Computed values

## InGa3Sb4 (P-43m)
r²SCAN results
bulk modulus B: 50 GPa